DFT results

* Cu2CrTe3 (C2/m, No. 12): r²SCAN net spin moment 0.00 μ_B/atom
* CdFe(SO4)2 (C2/m, No. 12): r2SCAN+U net spin moment 0.00 μ_B/atom